compound; case; theory; remark; distance from 5-fold coordinated tin to the nearest selenium atom [Å]; longest Sn–Se bond distance at the 5-coordinate Sn site [Å]; distance from 5-fold coordinated tin to the nearest tellurium atom [Å]; longest Sn–Te bond distance at the 5-coordinate Sn site [Å]
an SnS-type monolayer of Sn2SeTe (Sn and Se above, Sn and Te below); uniform polarization reversal at fixed lattice, at the transition state; r2SCAN+rVV10; not checked against measurements; 2.68; 3.44; 2.89; 3.25